Within r²SCAN+rVV10, SrBi3 intermetallic in Pm-3m, no. 221 is found to have a scattering efficiency of the strongest Raman-active phonon of 0 ×10⁻⁹ per cm per sr and a total Raman scattering efficiency of 0 ×10⁻⁹ per cm per sr. Within DFT-r2SCAN, Ti3AlC4 in Pm-3m is found to have a scattering efficiency of the strongest Raman-active phonon of 0 ×10⁻⁹ per cm per sr and a total Raman scattering efficiency of 0 ×10⁻⁹ per cm per sr. the yttrium indium oxide Y3InO in Pm-3m, no. 221 was studied in DFT-r2SCAN, where its scattering efficiency of the strongest Raman-active phonon equals 0 ×10⁻⁹ per cm per sr and its total Raman scattering efficiency equals 0 ×10⁻⁹ per cm per sr. L12 Mn3Rh was studied in DFT-r2SCAN, where its scattering efficiency of the strongest Raman-active phonon equals 0 ×10⁻⁹ per cm per sr and its total Raman scattering efficiency equals 0 ×10⁻⁹ per cm per sr. Within DFT-r2SCAN, the terbium indium nitride Tb3InN in Pm-3m, no. 221 is found to have a scattering efficiency of the strongest Raman-active phonon of 0 ×10⁻⁹ per cm per sr and a total Raman scattering efficiency of 0 ×10⁻⁹ per cm per sr. beta1-Ni3Si was studied in DFT-r2SCAN, where its scattering efficiency of the strongest Raman-active phonon equals 0 ×10⁻⁹ per cm per sr and its total Raman scattering efficiency equals 0 ×10⁻⁹ per cm per sr. rock-salt TaC was studied in DFT-r2SCAN, where its scattering efficiency of the strongest Raman-active phonon equals 0 ×10⁻⁹ per cm per sr and its total Raman scattering efficiency equals 0 ×10⁻⁹ per cm per sr. Within DFT-r2SCAN, CaIn in Pm-3m is found to have a scattering efficiency of the strongest Raman-active phonon of 0 ×10⁻⁹ per cm per sr and a total Raman scattering efficiency of 0 ×10⁻⁹ per cm per sr.